First-principles data

ScInGa2N4 (space group C2/m), neutral Ga-on-Sc antisite, 32-atom cell
functional: r2SCAN meta-GGA
mean outward shift of the defect site's first shell of neighbours: -0.070 Å
largest shift of a host atom: 0.085 Å

Tl2ZnSnSe4(100) surface (space group I-42m), 8.0 Å thick film
functional: HSE06 hybrid DFT
surface energy: 0.13 J/m2

Co4Cu(110) surface (space group I4/m), 11.7 Å thick film
functional: r2SCAN+rVV10
work function: 4.40 eV

V3Cr5 (space group Im-3m), neutral vanadium-on-chromium antisite (next to 2 Cr and 6 V), supercell of 32 atoms
functional: HSE12
density of states within about 0.4 eV of the Fermi level: 0.558 states/eV per atom

VMo3 (space group Fm-3m), Ti substituting for V, 1 in 8
functional: HSE06 hybrid DFT
substitution energy: 0.08 eV

Li2TlMnBr6(100) surface (space group P-1), 5.2 Å thick film
functional: PBEsol+DMFT
largest lasting moment of a d shell in the paramagnet: 4.200 μB
largest instantaneous moment of a d shell: 4.285 μB

Cu3Si(111) surface (space group Pm-3m), 8.3 Å thick film
functional: DFT-LDA
remark: doubtful: it includes the strain energy of another functional's geometry
surface energy: 1.46 J/m2

AgZnTe2(110) surface (space group I-42d), 8.8 Å thick film
functional: vdW-DF2
density of states within about 0.2 eV of the Fermi level: 0.704 states/eV per atom